Calculated properties

crystal & system & theory & remark & result \\
\hline
breaking of the germanium-germanium bond in GeH$_{2}$F-GeH$_{3}$ (a molecular model of germanium) by the HF$_{2}$⁻ ion in water & 3 further explicit waters, etchant at 1 mol/L, associative path & LC-ωPBE-D3(BJ)/SMD//B3LYP-D4 & this method missed its lab check; no saddle was found, so a constrained structure stands in for it & G$_{rel}$ of the 1st TS (forming Ge–F bond, 25 °C, zero at separated reactants) 34.0 kJ/mol \\
the aqueous oxidation of the Si-Ge bond of SiHF2-GeH3 (a cluster model of SiGe) by HO2⁻ & 3 further explicit waters, etchant at 1 mol/L, multistep oxidation & ωB97M-V/C-PCM//B3LYP-D4 & this method missed its lab check; no saddle was found, so a constrained structure stands in for it; in ωB97M-V/SMD it lies below a neighboring minimum, so is no barrier from that side & G$_{rel}$ of the 1st TS (forming Si–O bond, 25 °C, zero at separated reactants) 26.0 kJ/mol \\
the aqueous cleavage of the Si-F bond of Si(OSiH3)3-F (a cluster model of fluorinated SiO2) by HO2⁻ (keeping its O-O bond) & 3 further explicit waters, etchant at 1 mol/L, associative path & PBE0-D3(BJ)/SMD//B3LYP-D4 & this method missed its lab check; the vibrations don't confirm a saddle & G$_{rel}$ of the 1st TS (forming Si–O bond, 25 °C, zero at separated reactants) 34.5 kJ/mol \\
the aqueous cleavage of the Ge-Ge bond of GeF3-GeH3 (a cluster model of germanium) by OH⁻ & 3 further explicit waters, etchant at 1 mol/L, associative path & ωB97M-V/SMD//B3LYP-D4 & this method missed its lab check; no saddle was found, so a constrained structure stands in for it & first transition-state free energy with respect to infinitely separated reactants (germanium–oxygen bond formation and hydrogen transfer, 25 °C) 35.6 kJ/mol \\
aqueous cleavage of the Si-O bond of SiF3-OSO2OH (a cluster model of SiO2 in sulfuric acid) by OH⁻ & 3 further explicit waters, etchant at 1 mol/L, associative path & r2SCAN-D4/SMD//B3LYP-D4 & this method missed its lab check; no saddle was found, so a constrained structure stands in for it; in ωB97M-V/SMD it lies below a neighboring minimum, so is no barrier from that side & G$_{rel}$ of the 1st TS (forming Si–O bond, 25 °C, zero at separated reactants) -136.7 kJ/mol \\
the aqueous cleavage of the Si-Br bond of Si(SiH3)3-Br (a cluster model of silicon after a halogen's etch) by HF2⁻ & 3 further explicit waters, etchant at 1 mol/L, associative path & DLPNO-CCSD(T)/CBS//B3LYP-D4 plus ωB97M-V/SMD solvation & this method missed its lab check; no saddle was found, so a constrained structure stands in for it & G$_{rel}$ of the 1st TS (forming Si–F bond, 25 °C, zero at separated reactants) 33.6 kJ/mol; Gibbs energy at 25 °C of the second transition state, where the silicon–bromine bond breaks, referenced to infinitely separated reactants 27.0 kJ/mol \\
oxidation by the HO$_{2}$⁻ anion in water of the Si-Ge bond in a Si(OSiH$_{3}$)$_{2}$(GeH$_{3}$)-GeH$_{3}$ cluster representing SiGe with a native oxide layer & 3 further explicit waters, etchant at 1 mol/L, multistep oxidation & PBE0-D3(BJ)/SMD//B3LYP-D4 & this method missed its lab check; no saddle was found, so a constrained structure stands in for it & G$_{rel}$ of the 1st TS (forming Si–O bond, 25 °C, zero at separated reactants) 37.0 kJ/mol \\
the aqueous cleavage of the Ge-Si bond of GeF3-SiH3 (a cluster model of SiGe) by F⁻ & 3 further explicit waters, etchant at 1 mol/L, associative path & LC-ωPBE-D3(BJ)/SMD//B3LYP-D4 & this method missed its lab check; no saddle was found, so a constrained structure stands in for it; in ωB97M-V/SMD it lies below a neighboring minimum, so is no barrier from that side & G$_{rel}$ of the 1st TS (forming Ge–F bond, 25 °C, zero at separated reactants) 38.7 kJ/mol \\
silicon–hydrogen bond cleavage by the OH⁻ ion in water for silicon modeled as a Si(SiH$_{3}$)$_{2}$F-H cluster & 3 further explicit waters, etchant at 1 mol/L, associative path & ωB97M-V/SMD//B3LYP-D4 & this method missed its lab check; in ωB97M-V/SMD it lies below a neighboring minimum, so is no barrier from that side & relative Gibbs free energy of TS1 (Si-O bond forming and 2 H transfers, 25 °C, separated reactants set to zero) 30.1 kJ/mol \\
oxidation of Si(GeH$_{3}$)$_{2}$F–GeH$_{3}$ (SiGe model cluster) at the Si–Ge bond by CH3COOOH(aq) & 3 further explicit waters, etchant at 1 mol/L, multistep oxidation & PBE0-D3(BJ)/SMD//B3LYP-D4 & this method missed its lab check; in ωB97M-V/SMD it lies below a neighboring minimum, so is no barrier from that side & first transition-state free energy with respect to infinitely separated reactants (silicon–oxygen bond formation and hydrogen transfer, 25 °C) 46.8 kJ/mol \\
H$_{2}$SO$_{4}$ attack on a Si(OH)$_{2}$F-OSi(OH)$_{3}$ cluster representing SiO$_{2}$ with Si–O bond rupture in aqueous medium & 3 further explicit waters, etchant at 1 mol/L, its parts already together, associative path & LC-ωPBE-D3(BJ)/SMD//B3LYP-D4 & this method missed its lab check; in ωB97M-V/SMD it lies below a neighboring minimum, so is no barrier from that side & first transition-state free energy with respect to infinitely separated reactants (silicon–oxygen bond formation and hydrogen transfer, 25 °C) 39.3 kJ/mol \\
cleavage of the Si–O bond in Si(CH$_{3}$)$_{3}$-OSi(OH)$_{3}$ (a model cluster for a silylated oxide or low-k dielectric) by aqueous HF$_{2}$⁻ & 3 further explicit waters, etchant at 1 mol/L, associative path & PBE0-D3(BJ)/SMD//B3LYP-D4 & this method missed its lab check; in ωB97M-V/SMD it lies below a neighboring minimum, so is no barrier from that side & relative Gibbs free energy of TS1 (Si-F bond forming and 2 H transfers, 25 °C, separated reactants set to zero) 91.0 kJ/mol; free-energy change from the separated reactants to the second transition state (Si–O bond scission accompanied by hydrogen transfer) at 25 °C 80.5 kJ/mol \\
the aqueous cleavage of the Si-O bond of Si(OH)2-O in the ring Si(OH)2O(SiH2O) (a cluster model of strained SiO2) by OH⁻ & 3 further explicit waters, etchant at 1 mol/L, associative path & ωB97M-V/SMD//B3LYP-D4 & this method missed its lab check; in ωB97M-V/SMD it lies below a neighboring minimum, so is no barrier from that side & G$_{rel}$ of the 1st TS (forming Si–O bond, 25 °C, zero at separated reactants) 4.5 kJ/mol; Gibbs free energy change at 25 °C from the separated reactants to the third transition state (2 H transfers) 5.0 kJ/mol \\
Si–Si bond cleavage in the silicon cluster model Si(SiH$_{3}$)F$_{2}$-SiH$_{3}$ by OH⁻ in the presence of N(CH$_{3}$)$_{4}$⁺ in aqueous solution & 3 further explicit waters, etchant at 1 mol/L, its parts already together, associative path & ωB97M-V/C-PCM//B3LYP-D4 & this method missed its lab check; in ωB97M-V/SMD it lies below a neighboring minimum, so is no barrier from that side & relative Gibbs free energy of TS1 (Si-O bond forming and 2 H transfers, 25 °C, separated reactants set to zero) 22.3 kJ/mol \\
aqueous hydrolysis of the silicon model compound SiH$_{2}$(OH)-SiH$_{2}$OH at the Si-Si bond & 3 further explicit waters, in pure water, associative path & LC-ωPBE-D3(BJ)/SMD//B3LYP-D4 & this method missed its lab check; in ωB97M-V/SMD it lies below a neighboring minimum, so is no barrier from that side & relative Gibbs free energy of TS1 (Si-O bond forming and 2 H transfers, 25 °C, separated reactants set to zero) 85.6 kJ/mol \\
aqueous oxidation of the Si-Si bond of Si(SiH3)(OH)2-SiH3 (a cluster model of silicon) by H2O2 with H3O⁺ & 3 further explicit waters, etchant at 1 mol/L, its parts already together, multistep oxidation & r2SCAN-D4/SMD//B3LYP-D4 & this method missed its lab check; in ωB97M-V/SMD it lies below a neighboring minimum, so is no barrier from that side & first transition-state free energy with respect to infinitely separated reactants (silicon–oxygen bond formation and hydrogen transfer, 25 °C) 36.2 kJ/mol \\
the aqueous cleavage of the Ge-H bond of Ge(SiH3)2F-H (a cluster model of SiGe) by OH⁻ & 3 further explicit waters, etchant at 1 mol/L, associative path & r2SCAN-D4/SMD//B3LYP-D4 & this method missed its lab check; in ωB97M-V/SMD it lies below a neighboring minimum, so is no barrier from that side & relative Gibbs free energy of TS1 (Ge-O bond forming and 2 H transfers, 25 °C, separated reactants set to zero) 24.6 kJ/mol \\
aqueous cleavage of the Ge-Ge bond of GeH2(GeH3)-GeH3 (a cluster model of germanium) by F⁻ with NH4⁺ & 3 further explicit waters, etchant at 1 mol/L, its parts already together, direct path with no adduct & LC-ωPBE-D3(BJ)/SMD//B3LYP-D4 & this method missed its lab check; no saddle was found, so a constrained structure stands in for it & ΔG‡ of the first step (concerted Ge–F formation and Ge–Ge cleavage) measured from the separated reactants at 25 °C 157.1 kJ/mol; Gibbs energy of the Ge–O bond-forming transition state (TS2) at 25 °C measured from the reactants at infinite separation 162.6 kJ/mol \\
the aqueous cleavage of the Si-O bond of SiH-O at a corner of the cage Si4O6, whose other corners bear H (a cluster model of hydrogen silsesquioxane) by OH⁻ & 3 further explicit waters, etchant at 1 mol/L, associative path & ωB97M-V/C-PCM//B3LYP-D4 & this method missed its lab check; no saddle was found, so a constrained structure stands in for it & G$_{rel}$ of the 1st TS (forming Si–O bond, 25 °C, zero at separated reactants) 48.6 kJ/mol \\
the aqueous oxidation of the Ge-Ge bond of GeH(GeH3)F-GeH3 (a cluster model of germanium) by HO2⁻ & 3 further explicit waters, etchant at 1 mol/L, multistep oxidation & PBE0-D3(BJ)/SMD//B3LYP-D4 & this method missed its lab check; no saddle was found, so a constrained structure stands in for it; in ωB97M-V/SMD it lies below a neighboring minimum, so is no barrier from that side & G$_{rel}$ of the 1st TS (forming Ge–O bond, 25 °C, zero at separated reactants) 18.9 kJ/mol \\
acid hydrolysis of the Si–N bond in the silicon nitride cluster model Si(NHSiH$_{3}$)$_{2}$(NH$_{2}$)-NH$_{2}$ by H$_{3}$O⁺ in aqueous solution & 3 further explicit waters, etchant at 1 mol/L, associative path & DLPNO-CCSD(T)/CBS//B3LYP-D4 plus ωB97M-V/SMD solvation & this method missed its lab check; the vibrations don't confirm a saddle & G$_{rel}$ of the 1st TS (forming Si–O bond, 25 °C, zero at separated reactants) 9.0 kJ/mol \\
breaking of the germanium-germanium bond in GeH$_{2}$(GeH$_{3}$)-GeH$_{3}$ (a molecular model of germanium) by the OH⁻ ion in water & 3 further explicit waters, etchant at 1 mol/L, direct path with no adduct & PBE0-D3(BJ)/SMD//B3LYP-D4 & this method missed its lab check; the vibrations don't confirm a saddle & ΔG‡ relative to separated reactants at 25 °C (TS1: Ge–O forming, Ge–Ge breaking, H transfer) 92.1 kJ/mol \\
the aqueous cleavage of the Si-N bond of Si(NH2)F2-NH2 (a cluster model of silicon nitride) by acid hydrolysis with H3O⁺ & 3 further explicit waters, etchant at 1 mol/L, associative path & LC-ωPBE-D3(BJ)/SMD//B3LYP-D4 & this method missed its lab check; no saddle was found, so a constrained structure stands in for it; in ωB97M-V/SMD it lies below a neighboring minimum, so is no barrier from that side & G$_{rel}$ of the 1st TS (forming Si–O bond, 25 °C, zero at separated reactants) 30.5 kJ/mol \\
aqueous cleavage of the Si-F bond of SiF3-F by HO2⁻ (keeping its O-O bond) & 3 further explicit waters, etchant at 1 mol/L, associative path & r2SCAN-D4/SMD//B3LYP-D4 & this method missed its lab check; no saddle was found, so a constrained structure stands in for it & G$_{rel}$ of the 1st TS (forming Si–O bond, 25 °C, zero at separated reactants) 18.2 kJ/mol \\
aqueous oxidation of the Si-H bond of Si(OSiH3)3-H (a cluster model of silicon's native oxide) by HOCl & 3 further explicit waters, etchant at 1 mol/L, multistep oxidation & ωB97M-V/SMD//B3LYP-D4 & this method missed its lab check; in ωB97M-V/SMD it lies below a neighboring minimum, so is no barrier from that side & first transition-state free energy with respect to infinitely separated reactants (silicon–oxygen bond formation and hydrogen transfer, 25 °C) 66.0 kJ/mol \\
aqueous cleavage of the Ge-Si bond of Ge(OSiH3)2(SiH3)-SiH3 (a cluster model of SiGe under its native oxide) by HF & 3 further explicit waters, etchant at 1 mol/L, associative path & ωB97M-V/C-PCM//B3LYP-D4 & this method missed its lab check; in ωB97M-V/SMD it lies below a neighboring minimum, so is no barrier from that side & relative Gibbs free energy of TS1 (Ge-F bond forming and 2 H transfers, 25 °C, separated reactants set to zero) 52.3 kJ/mol \\
aqueous cleavage of the Si-N bond of SiF3-NHSiH3 (a cluster model of silicon nitride) by acetic acid & 3 further explicit waters, etchant at 1 mol/L, associative path & r2SCAN-D4/SMD//B3LYP-D4 & this method missed its lab check; no saddle was found, so a constrained structure stands in for it; in ωB97M-V/SMD it lies below a neighboring minimum, so is no barrier from that side & G$_{rel}$ of the 1st TS (forming Si–O bond, 25 °C, zero at separated reactants) 17.6 kJ/mol \\
In–N oxidation by H$_{2}$O$_{2}$(aq) in InN modeled as the InCl$_{2}$(H$_{2}$O)-NH$_{2}$ cluster & 3 further explicit waters, etchant at 1 mol/L, multistep oxidation & PBE0-D3(BJ)/SMD//B3LYP-D4 & this method missed its lab check; no saddle was found, so a constrained structure stands in for it; includes the metal's uptake of water; the metal may hold too few waters & G$_{rel}$ of the 1st TS (forming In–O bond, 25 °C, zero at separated reactants) 44.8 kJ/mol \\
cleavage of the Ga–O bond by H$_{2}$O$_{2}$ (O–O bond retained) in water for the Ga(OH)$_{2}$(H$_{2}$O)-OGa(OH)$_{2}$(H$_{2}$O) cluster model of Ga$_{2}$O$_{3}$ & 3 further explicit waters, etchant at 1 mol/L, a path on which the metal first binds the new group & LC-ωPBE-D3(BJ)/SMD//B3LYP-D4 & this method missed its lab check; in ωB97M-V/SMD it lies below a neighboring minimum, so is no barrier from that side; includes the metal's uptake of water; the metal may hold too few waters; forms with a further bridge, which can be much lower, were left out & G$_{rel}$ of the 1st TS (forming Ga–O bond, 25 °C, zero at separated reactants) 21.6 kJ/mol; free energy of the second transition state (2 hydrogen transfers) with respect to the isolated reactants at 25 °C 16.5 kJ/mol \\
aqueous cleavage of the Ge-Ge bond of GeH2(GeH3)-GeH3 (a cluster model of germanium) by water (helped by ethylenediamine) & 3 further explicit waters, etchant at 1 mol/L, direct path with no adduct & ωB97M-V/SMD//B3LYP-D4 & this method missed its lab check; no saddle was found, so a constrained structure stands in for it & Gibbs energy of the first transition state relative to the separated reactants (Ge-O forms, Ge-Ge breaks and 2 H transfers, 25 °C) 114.6 kJ/mol \\
the aqueous oxidation of the Ge-H bond of Ge(GeH3)2F-H (a cluster model of germanium) by HO2⁻ & 3 further explicit waters, etchant at 1 mol/L, multistep oxidation & ωB97M-V/SMD//B3LYP-D4 & this method missed its lab check; no saddle was found, so a constrained structure stands in for it & G$_{rel}$ of the 1st TS (forming Ge–O bond, 25 °C, zero at separated reactants) 14.7 kJ/mol \\
aqueous cleavage of the Si-O bond of Si(OSi(OH)3)2F-OSi(OH)3 (a cluster model of SiO2) by water (helped by H3PO4) & 3 further explicit waters, etchant at 1 mol/L, associative path & r2SCAN-D4/SMD//B3LYP-D4 & this method missed its lab check; in ωB97M-V/SMD it lies below a neighboring minimum, so is no barrier from that side & G$_{rel}$ of the 1st TS (forming Si–O bond, 25 °C, zero at separated reactants) 48.6 kJ/mol; ΔG‡(TS2, H transfer) measured from the separated reactants at 25 °C 44.3 kJ/mol; ΔG‡ for H transfer via TS3 measured from the separated reactants at 25 °C 44.5 kJ/mol \\